{"formula": "Mn₂GaLiO₆", "sg": "R3", "case": "nonmagnetic calculation", "xc": "SCAN", "remark": "doubtful: it includes the strain energy of another functional's geometry", "energy difference ΔE with respect to the ferromagnetically initialised state [meV per Mn atom]": 2026}
{"formula": "In₃S₄", "sg": "Cmmm", "case": "uniaxial [010] strain of -3%", "xc": "DFT (r2SCAN)", "remark": "doubtful", "E(ε) − E(0) [meV per atom]": 7.076}
{"formula": "TaW₅", "sg": "P4/mmm", "case": "+2% biaxial strain parallel to (001), zero out-of-plane strain", "xc": "DFT (r2SCAN)", "electronic DOS in a window of about ±0.2 eV centered on the Fermi energy [states/eV per atom]": 0.349, "E(ε) − E(0) [meV per atom]": 26.26, "mean in-plane stress σ∥ (positive = tensile) [GPa]": 12.49}
{"formula": "InBi4Se7", "sg": "P-3m1", "case": "+1% biaxial strain in the (0001) plane", "xc": "r2SCAN-L", "remark": "doubtful: the average over energy may be far from the value at the Fermi level itself, and can even change the other way", "electronic DOS in a window of about ±0.4 eV centered on the Fermi energy [states/eV per atom]": 0.243}